crystal, space group, theory, result
Sc8Al, I4/mmm, r²SCAN, Sc 3d PDOS at EF (states/eV/Sc atom) 0.99; Al 3p PDOS at EF (states/eV/Al atom) 0.28
Sr8Cu4Mn6O15S4, C2/m, r²SCAN, Sr 4d PDOS at EF (states/eV/Sr atom) 0.008; Cu 3d PDOS at EF (states/eV/Cu atom) 0.003; Mn 3d PDOS at EF (states/eV/Mn atom) 0.19; O 2p PDOS at EF (states/eV/O atom) 0.051; S 3p PDOS at EF (states/eV/S atom) 0.004
BaFeGa3, Pm-3m, r²SCAN, Ba 5d PDOS at EF (states/eV/Ba atom) 0.57; Fe 3d PDOS at EF (states/eV/Fe atom) 0.50; Ga 4s PDOS at EF (states/eV/Ga atom) 0.007; Ga 4p PDOS at EF (states/eV/Ga atom) 0.18
Ce2SeCl2, R-3m, r2SCAN+rVV10, Ce 5d PDOS at EF (states/eV/Ce atom) 0.64; Ce 4f PDOS at EF (states/eV/Ce atom) 0.93; Se 4p PDOS at EF (states/eV/Se atom) 0.026; Cl 3p PDOS at EF (states/eV/Cl atom) 0.021
Ni3Al4, Ia-3d, r²SCAN, Ni 3d PDOS at EF (states/eV/Ni atom) 0.38; Al 3p PDOS at EF (states/eV/Al atom) 0.22
CuCrTiSe4, Imma, r²SCAN, Cu 3d PDOS at EF (states/eV/Cu atom) 0.046; Cr 3d PDOS at EF (states/eV/Cr atom) 0.017; Ti 3d PDOS at EF (states/eV/Ti atom) 0.25; Se 4p PDOS at EF (states/eV/Se atom) 0.040
Nb5H4, I4/m, r²SCAN, Nb 4d PDOS at EF (states/eV/Nb atom) 0.32; H 1s PDOS at EF (states/eV/H atom) 0.011
Heusler ScPd2Sn, Fm-3m, r²SCAN, Sc 3d PDOS at EF (states/eV/Sc atom) 0.56; Pd 4d PDOS at EF (states/eV/Pd atom) 0.24; Sn 5s PDOS at EF (states/eV/Sn atom) 0.035; Sn 5p PDOS at EF (states/eV/Sn atom) 0.48